* cubic Ag(110)/cubic ZnSe(110): r2SCAN+rVV10 with HSE06 band edges (remark: this method failed a lab check: a barrier's change between two metals on one substrate) electron barrier 1.03 eV, hole barrier 1.31 eV; vs observed: Ag on ZnSe: Schottky barrier for electrons = 1.21 eV (300 K, n-type; average where reported values spread)
* cubic Al(100)/cubic ZnAl2O4(100), coincidence cell 3: r2SCAN+rVV10 with HSE06 band edges (remark: this method failed a lab check: a barrier's change between two metals on one substrate) electron barrier 2.03 eV, hole barrier 4.01 eV
* Ru2Si on BAs(110): r2SCAN with HSE06 band edges (remark: this method failed a lab check: a barrier's change between two contacts on one III–V crystal; this method failed a lab check: a barrier's change between two nitrides or other such compounds on Si or Ge) electron barrier 1.55 eV, hole barrier 0.207 eV
* hexagonal Ti(0001)/cubic ZnS(111)B, coincidence cell 3: r2SCAN+rVV10 with HSE06 band edges (remark: this method failed a lab check: a barrier's change between two metals on one substrate) electron barrier 1.28 eV, hole barrier 2.13 eV; vs observed: Ti on ZnS: Schottky barrier for electrons = 1.1 eV (300 K)
* tetragonal YSi2(001)/cubic ZnSe(100): r2SCAN+rVV10 with HSE06 band edges (remark: this method failed a lab check: a barrier's change between two metals on one substrate) electron barrier 1.06 eV, hole barrier 1.28 eV
* Rh(001) on CuAlO2(01−12) (delafossite structure): r2SCAN+rVV10 with HSE06 band edges electron barrier 2.09 eV
* cubic Al(111)/HfO2(011) [Pbca]: r2SCAN+rVV10 with HSE06 band edges (remark: this method failed a lab check: a barrier's change between two metals on one substrate) electron barrier 1.65 eV, hole barrier 4.35 eV; vs observed: Al on HfO2: Schottky barrier for electrons = 2.3 eV (film, Al/HfO2/SiO2/Si stack, internal photoemission)
* rhombohedral Mo3Te4(10-11)/cubic KCl(100): r2SCAN+rVV10 with HSE06 band edges (remark: this method failed a lab check: a barrier's change between two metals on one substrate) electron barrier 3.44 eV, hole barrier 3.15 eV
* hexagonal TiB2(10-12)/cubic MgO(100): r2SCAN+rVV10 with HSE06 band edges (remark: this method failed a lab check: a barrier's change between two metals on one substrate) electron barrier 2.13 eV, hole barrier 4.56 eV
* Pm-3m BaNbO3(110) on R-3 BaSnF6(01-12): r2SCAN+rVV10 with HSE06 band edges (remark: this method failed a lab check: a barrier's change between two metals on one substrate) electron barrier 0.762 eV, hole barrier 6.99 eV
* Im-3m Fe(100) on F-43m GaN(100): r2SCAN+rVV10 with HSE06 band edges (remark: this method failed a lab check: a barrier's change between two metals on one substrate) electron barrier 0.899 eV, hole barrier 2.11 eV; vs observed: Fe on GaN: Schottky barrier for electrons = 0.85 eV (chemically cleaned, air-exposed surface, I-V)
* VSi2 on BeTe(001): r2SCAN with HSE06 band edges (remark: this method failed a lab check: a barrier's change between two contacts on one III–V crystal; this method failed a lab check: a barrier's change between two nitrides or other such compounds on Si or Ge) electron barrier 1.65 eV, hole barrier 0.760 eV